Computed values

Within DFT-PBEsol, Y-doped wurtzite Al₀.₈₃Sc₀.₁₇N with Y on 2.08% of cation sites (zero pressure, one Al₃₉Sc₈YN₄₈ SQS) (remark: the same calculation in HSE06 missed its lab check) is found to have a computed energy band gap (counting any defect levels) of 3.70 eV.
An O atom (bonded to 1 In and 2 Ga; 3.31 Å from the defect) at an O vacancy holding two H (charge +2; as one H on metal and a hydroxyl; the missing O was bonded to 3 In and 1 Ga; nearest metals Ga at 1.9 Å, In at 2.3 Å, In at 2.4 Å, In at 2.6 Å and In at 3.5 Å) in amorphous InGaZnO4 of low density (5.53 g/cm³) was studied in DFT (r2SCAN) (remark: not checked against measurements; a learned potential made the glass; includes a lasting rearrangement of the glass; without the cell's charged background, about 0.2 eV higher per unit of positive charge; with the core hole its sign may differ), where its initial-state O 1s core-level binding energy shift relative to the O average in the defect-free film equals -0.03 eV and its initial-state ΔBE(O 1s) vs. the same atom without the defect equals -0.04 eV.
Within transition-state theory on rev-vdW-DF2//r2SCAN+rVV10, the reaction PCl3 → PCl2* + Cl* on Si(100)-(2×1), with one H on each dimer atom (1.18 nm² cell, gas at 10 Pa) (remark: this method missed its lab check on sticking probabilities; with estimated vibrations) is found to have a log10 of the site-normalized net reaction rate in s⁻¹ at 150 °C, with competing channels neglected of -14.7, a log10 of the site-normalized net reaction rate in s⁻¹ at 250 °C, with competing channels neglected of -11.9, a log10 of the site-normalized net reaction rate in s⁻¹ at 350 °C, with competing channels neglected of -10.0 and a log10 of the site-normalized net reaction rate in s⁻¹ at 450 °C, with competing channels neglected of -8.6.
Within r2SCAN-D4//ωB97X-D3(BJ), gaseous CF3Br (name: bromotrifluoromethane) (remark: this method's mean absolute error is over its lab check's limit) is found to have a vertical ionization energy of 11.64 eV.
an isolated V⁰–Lu⁰ atom pair (lowest electronic state found, head-on collision, vs. center-of-mass energy) was studied in scalar-relativistic MP2 (remark: not checked against measurements; far from CCSD(T), as second order isn't enough), where its r_min(E = 10 eV) equals 1.447 Å and its r_min(E = 30 eV) equals 1.263 Å.
acetic acid adsorbed on hydroxylated β-Ga2O3(010), with 5.8 terminal OH and 5.8 bridging OH per nm² (molecularly adsorbed at 0.73 per nm²) was studied in r2SCAN+rVV10 (remark: not checked against measurements), where its E_slab+ads − E_slab − E_ads,free equals -1.47 eV.
Within DFT (r2SCAN), the N vacancy adjacent to C replacing Si in β-Si₃N₄ (charge +1, on the N site with 3 Si at 1.73 Å, atom: N with 1 C at 1.40 Å and 2 Si at 1.82 to 1.84 Å, 1.4 Å from the defect) (remark: the vacancy's electrons may be shared out unevenly) is found to have a ground-state Bader charge of N of -1.81 e and a shift in the QTAIM atomic charge of N from its value in the defect-free crystal of 0.50 e.
Within ωB97M-V//ωB97X-D3(BJ), gaseous HfCp2Br⁻ (anion of: bromobis(cyclopentadienyl)hafnium) is found to have a ground-state spin multiplicity (2S + 1) of 1.
Within B3LYP-D4/C-PCM, the aqueous-phase H₂O₂ oxidation of the Ge-Ge bond in a Ge(SiH₃)₂(OH)-GeH₃ cluster representing SiGe (oxidation by a one-step mechanism, 1 mol dm⁻³ etchant, 3 explicit water molecules added) (remark: this method missed its lab check; B3LYP-D4 and ωB97M-V disagree, so the saddle may be misplaced; ωB97M-V's barriers for Ge and SiGe are far above those from measured etch rates) is found to have a Gibbs free energy increase at 25 °C between the two points that define the ωB97M-V barrier of 128.2 kJ mol⁻¹.
barium and molybdenum co-doped tetragonal-phase ZrO₂ (P42/nmc), at 6.25% and 6.25% of cation sites, respectively (zero pressure, one Zr₂₈Ba₂Mo₂O₆₄ SQS) was studied in DFT-PBEsol (remark: the same calculation in r2SCAN+rVV10 missed its lab check; the tetragonal cell is distorted, and is tetragonal only on average), where its direction-averaged clamped-strain static permittivity equals 47.3, its minimum principal value of the static relative permittivity tensor at fixed strain equals 26.1, its intermediate principal value of the clamped static dielectric tensor equals 43.7 and its maximum principal value of the clamped static dielectric tensor (constant strain) equals 72.1.
Within optB88-vdW//r2SCAN+rVV10, H2 adsorbed on a full inhibitor layer of HCOOH (bound by HCOOH → CHO2* + ½ H2; 6.7 per nm²) on clean copper (111) surface (A = 1.48 nm² per cell) (remark: r2SCAN+rVV10 missed its lab check on layers' densities and losses) is found to have a molecular adsorption energy, E(surface + molecule) − E(surface) − E(molecule) of -0.13 eV.
(cyclopentadienyl)trimethoxohafnium adsorbed on amorphous SiO2 with 4.1 OH per nm² (1.45 nm² cell) was studied in transition-state theory on ωB97M-V//r2SCAN+rVV10 (remark: not checked against measurements; one patch of a glass that a learned potential made; the slab has a lower form), where its Arrhenius Ea for molecular desorption at 250 °C equals 1.34 eV, its base-10 logarithm of the rate constant for desorption of the intact molecule in s⁻¹ at 150 °C equals 6.1, its base-10 logarithm of the rate constant for desorption of the intact molecule in s⁻¹ at 250 °C equals 9.2, its base-10 logarithm of the rate constant for desorption of the intact molecule in s⁻¹ at 350 °C equals 11.2 and its base-10 logarithm of the rate constant for desorption of the intact molecule in s⁻¹ at 450 °C equals 12.7.